PET-OMat-S (machine-learned potential) predicts that monoclinic SnGeTe2 in Pm has a volume of 31.3 Å³/atom.